Calculations on substitutional zinc on the aluminum site in zincblende aluminium arsenide (F-43m) (charge -1, atom: Al with 4 As at 2.43 to 2.47 Å, 4.0 Å from the defect) with HSE06 ΔSCF on r²SCAN geometries (remark: such values missed their lab check, which had only other elements; one k-point can split like atoms by about 0.3 eV) yield an Al 2p core-level binding energy shift from the defect-free crystal of -0.37 eV.